{"formula": "wurtzite GaN", "sg": "P6_3mc", "case": "pair made of an arsenic dopant on a nitrogen site and a calcium dopant on a gallium site, charge +2, spin 1/2, about C1 symmetry, nucleus: Ga with 3 N at 1.88 to 1.89 Å, 2.79 Å from the atom with the most spin", "xc": "PBEsol on HSE06 geometries", "⁶⁹Ga quadrupole coupling constant [MHz]": 84.3, "net unpaired spin inside the atomic Voronoi polyhedron [electrons]": 0.026}
{"formula": "β-Ga2O3", "sg": "C2/m", "case": "Li on Ga's site next to Sn on Ga's site, charge 0, spin 1/2, on the Ga site with 6 O at a mean 2.00 Å and the Ga site with 6 O at a mean 2.00 Å, about C1 symmetry, nucleus: Ga with 4 O at 1.80 to 1.88 Å, 3.31 Å from the atom with the most spin", "xc": "r²SCAN on HSE06 geometries", "⁶⁹Ga quadrupole coupling constant [MHz]": 19.2, "net unpaired spin inside the atomic Voronoi polyhedron [electrons]": -0.002}
{"formula": "MgO", "sg": "Fm-3m", "case": "pair made of a gallium dopant on a magnesium site and a gallium dopant on a magnesium site, charge +1, spin 1/2, about C2v symmetry, nucleus: Ga with 6 O at 2.03 to 2.04 Å, part of the defect, 3.07 Å from the atom with the most spin", "xc": "r²SCAN on HSE06 geometries", "remark": "this charge is never the stable one", "⁶⁹Ga quadrupole coupling constant [MHz]": 2.66, "net unpaired spin inside the atomic Voronoi polyhedron [electrons]": 0.007}
{"formula": "4H-CSi", "case": "pair made of a gallium dopant on a silicon site and a scandium dopant on a silicon site, 4H polytype, charge -1, spin 1/2, on the hexagonal site of Si and the quasi-cubic site of Si, about Cs symmetry, nucleus: Ga with 4 C at 1.98 to 2.00 Å, part of the defect, 2.0 Å from the atom with the most spin", "xc": "DD-PBE0 on HSE06 geometries", "⁶⁹Ga quadrupole coupling constant [MHz]": 15.9, "net unpaired spin inside the atomic Voronoi polyhedron [electrons]": 0.004}
{"formula": "monoclinic O2Zr", "case": "pair made of a gallium dopant on a zirconium site and a nitrogen dopant on an oxygen site, charge -1, spin 1/2, on the O site with 3 Zr at a mean 2.09 Å, about C1 symmetry, nucleus: Ga with 5 O at 1.93 to 2.16 Å and 1 N at 1.98 Å, part of the defect, 1.98 Å from the atom with the most spin", "xc": "DD-PBE0 on HSE06 geometries", "remark": "this charge is never the stable one", "⁶⁹Ga quadrupole coupling constant [MHz]": -17.8, "net unpaired spin inside the atomic Voronoi polyhedron [electrons]": -0.005}